Calculations on Nb3Ti2Ge3 (Cmcm) with r²SCAN yield a NN Ti–Ti separation of 2.59 Å and a shortest Nb–Ge distance of 2.62 Å.
Calculations on Ta6PaCl18 (R-3) with r2SCAN+rVV10 yield a magnetization of 0.018 T.
Calculations on AgPd5Mn4 (Pmmm) with r²SCAN yield a bulk modulus of 141 GPa.
Calculations on Ti2VO2(PO4)2 (P21/c) with r2SCAN+U yield a B/G of 1.71, a longitudinal acoustic velocity of 7.44 km/s, a transverse speed of sound of 4.26 km/s, a Debye velocity of 4.74 km/s, a T_Debye of 621 K and a minimum lattice thermal conductivity of 1.7 W/m-K.